With r2SCAN, we obtain for Mo in an interstitial position in 4H-silicon carbide (space group P63mc, hexagonal) a net atomic charge of Mo from Bader analysis, defect charge state +4 of 1.00 e, a net atomic charge of Mo from Bader analysis, defect charge state +1 of 0.22 e and a net atomic charge of Mo from Bader analysis, defect charge state 0 of 0.02 e.
Calculations on a Mo atom occupying an Al lattice site in zinc blende aluminum antimonide with r2SCAN+rVV10 yield a net atomic charge of Mo from Bader analysis, defect charge state +1 of 0.63 e, a net atomic charge of Mo from Bader analysis, defect charge state 0 of 0.58 e and a net atomic charge of Mo from Bader analysis, defect charge state -2 of -0.07 e.
With r2SCAN, we obtain for a Mo atom occupying an Al lattice site in wurtzite aluminum nitride a net atomic charge of Mo from Bader analysis, defect charge state +3 of 2.35 e, a net atomic charge of Mo from Bader analysis, defect charge state +2 of 2.12 e, a net atomic charge of Mo from Bader analysis, defect charge state +1 of 1.84 e, a net atomic charge of Mo from Bader analysis, defect charge state -1 of 1.12 e and a net atomic charge of Mo from Bader analysis, defect charge state -2 of 0.67 e.
With r2SCAN, we obtain for Mo on W's site in WO3 (space group P21/c) (remark: this charge state isn't settled) a net atomic charge of Mo from Bader analysis, defect charge state +2 of 2.88 e, a net atomic charge of Mo from Bader analysis, defect charge state 0 of 2.92 e and a net atomic charge of Mo from Bader analysis, defect charge state -2 of 2.83 e.